Simulation summary

Pt₃AgAu₂ [P3̄m1]
functional: DFT (r2SCAN)
g(EF): 0.43 per eV per atom

La₂Mg₄NiIr [Amm2]
functional: DFT (r2SCAN)
g(EF): 0.63 per eV per atom

Rh3Pd2Ga3 [Immm]
functional: DFT (r2SCAN)
g(EF): 0.64 per eV per atom

barringerite (diiron phosphide)
functional: DFT (r2SCAN)
g(EF): 0.45 per eV per atom

Fe2ZnGa [P4/mmm]
functional: DFT (r2SCAN)
g(EF): 0.52 per eV per atom

Nb₂ZnC [P6₃/mmc]
functional: DFT (r2SCAN)
g(EF): 0.30 per eV per atom

In2GaBi [P4/mmm]
functional: r2SCAN+rVV10
g(EF): 0.48 per eV per atom

Ta3AuC2 [P63/mmc]
functional: DFT (r2SCAN)
g(EF): 0.30 per eV per atom

Sc₃Zn₃N [Fd3̄m]
functional: DFT (r2SCAN)
g(EF): 0.41 per eV per atom

Zr₃Ni₅ [P4/mmm]
functional: DFT (r2SCAN)
g(EF): 0.56 per eV per atom

La₆Ag₅Zn [Immm]
functional: DFT (r2SCAN)
g(EF): 0.81 per eV per atom

VMnRuGa [P4mm]
functional: DFT (r2SCAN)
g(EF): 0.63 per eV per atom

Ba5Sr2Au2 [P-3m1]
functional: DFT (r2SCAN)
g(EF): 0.97 per eV per atom

La₂Cu₂Ag₃ [C2/m]
functional: DFT (r2SCAN)
g(EF): 0.58 per eV per atom

TaWRh₆ [P4/mmm]
functional: DFT (r2SCAN)
g(EF): 0.55 per eV per atom

ErPtGe2 [Immm]
functional: DFT (r2SCAN)
g(EF): 0.26 per eV per atom